Formula & Symmetry & Case & Functional & Remark & Result \\
\hline
tetragonal Pb2 Pt1 & #140 & at the r2SCAN equilibrium geometry & HSE06 + Boltzmann transport with a constant mean free path & not checked against measurements & transverse orbital magnetoresistance Δρ/ρ at Bλ = 100 T nm (averaged over three axes) 2.9 %; transverse orbital magnetoresistance Δρ/ρ at Bλ = 1000 T nm (averaged over three axes) 70 %; longitudinal orbital magnetoresistance Δρ/ρ at Bℓ = 100 T nm, averaged over three axes 1.8 %; longitudinal orbital magnetoresistance Δρ/ρ at Bℓ = 1000 T nm, averaged over three axes 29 % \\
bare RuAl (110) substrate & - & surface Al atom (bonded to 6 Ru and 3 Al, and to F of the adsorbate; level with the adsorbate-free surface's top heavy atom) beside reacted HF (split into F (on Al and Ru) and H (on Ru)), coverage = 1.00/nm2 & r2SCAN on r2SCAN+rVV10 geometries & other products may be lower & Q$_{Bader}$ of Al (ground state) 2.10 e; final-state Bader charge of Al, including the core-hole charge 0.98 e \\
the gas-phase ligand exchange Pt(MeCp)(CH3)3 + Zn(C2H5)2 → Pt(C2H5)(MeCp)(CH3)2 + Zn(C2H5)(CH3) & - & - & transition-state theory with Eckart tunneling on ωB97M-V//ωB97X-D3(BJ) & not checked against measurements; a far lower saddle may exist; another path may be far faster & log10 of the per-collision reaction probability at 100 °C in the high-pressure limit -31.8; log10 of the per-collision reaction probability at 200 °C in the high-pressure limit -26.7; log10 of the per-collision reaction probability at 300 °C in the high-pressure limit -23.4; log10 of the per-collision reaction probability at 400 °C in the high-pressure limit -21.0 \\
beta-Si$_{3}$N$_{4}$ & - & (O$_\text{i}$–Al$_\text{Si}$) defect complex, charge 0, spin 1/2, about C1 symmetry, nucleus: Al with 4 N at 1.80 to 1.99 Å and 1 O at 1.99 Å, part of the defect, 1.99 Å from the atom with the most spin & PBEsol on HSE06 geometries & - & ²⁷Al nuclear quadrupole coupling constant (NQCC) 17.1 MHz; local spin population from Voronoi analysis 0.000 electrons \\
a-SiO$_{2}$ (4.1 OH/nm²) & - & reaction MoF6 → MoF5* + F* at a full inhibitor layer of (dimethylamino)trimethylsilane (bound by SiMe3(NMe2) + H* → SiC3H9* + C2H7N; 2.8 per nm²), less one molecule per cell,, surface cell area 1.45 nm², p = 10 Pa & transition-state theory on rev-vdW-DF2//r2SCAN+rVV10 & not checked against measurements; an unconfirmed saddle; one patch of a glass that a learned potential made; the slab has a lower form; with estimated vibrations & lg(k/s⁻¹) for the reaction starting from the adsorbed state, 400 °C 6.1 \\
SiH$_{3}$OH* ⟶ SiH$_{3}$* + OH* dissociation on the mixed Ru/Si-terminated (110) facet of RuSi (CsCl type) & - & - & RPBE//rev-vdW-DF2 & it probably has a faster way to split & activation energy from the adsorbed reactant 1.06 eV; transition-state energy relative to the gas-phase reactant 0.00 eV \\
S–Sc pair (neutral atoms, isolated) & - & state: lowest found, energy reference: free atoms & scalar-relativistic r2SCAN & not checked against measurements & pair potential V(r) at r = 1.6 Å 1.244 eV; pair potential V(r) at r = 1.8 Å -3.420 eV; pair potential V(r) at r = 2 Å -5.131 eV \\
Bi atom dissolved interstitially in amorphous Al$_{2}$O$_{3}$ & - & midgap Fermi level & HSE06 on r2SCAN geometries & not checked against measurements; a learned potential made the glass & equilibrium charge state 1 e \\
amorphous Al2O3 with 7.2 OH per nm² & - & phenol adsorbed, 1.11 nm² cell & transition-state theory on rev-vdW-DF2//r2SCAN+rVV10 & not checked against measurements; includes a surface proton's move; one patch of a glass that a learned potential made; the slab has a lower form & activation energy for molecular desorption from the Arrhenius equation at 250 °C 1.10 eV; log10 of the rate coefficient for molecular desorption in s⁻¹ at 150 °C 5.0; log10 of the rate coefficient for molecular desorption in s⁻¹ at 250 °C 7.6; log10 of the rate coefficient for molecular desorption in s⁻¹ at 350 °C 9.2; log10 of the rate coefficient for molecular desorption in s⁻¹ at 450 °C 10.4 \\
wurtzite ZnO & P63mc & S on O's site next to S on O's site, charge +2 & r²SCAN & - & average Bader charge of 2 Zn atoms 3.7 Å from the defect center 1.22 e; Bader charge on a single Zn atom at 4.6 Å from the defect centre 1.26 e \\
dissociation of an isolated ZrFCl molecule into ZrF and Cl⁻ upon capture of a free electron & - & - & B2GP-PLYP-D3(BJ)//ωB97X-D3(BJ) & not checked against measurements; a ground state's spin is unsure; spin-contaminated & 0 K thermochemical limit for the reaction 1.70 eV \\
(2×1) structure of the clean Si$_{0.25}$Ge$_{0.75}$(001) surface & - & reaction SiH4(g) → SiH3* + H* (dissociative adsorption) at the two atoms of one dimer (bare Si and bare Si), A = 2.51 nm² per surface cell & r2SCAN+rVV10 & one random arrangement of the alloy & zero-point correction to E$_{a}$ from the adsorbed state -0.02 eV; ZPE correction to the transition state energy, referenced to the separated reactants 0.02 eV; ZPE shift of the initial-state adsorption energy (before reaction) 0.03 eV; zero-point correction to ΔE$_{rxn}$, from the separated reactants to the product 0.05 eV \\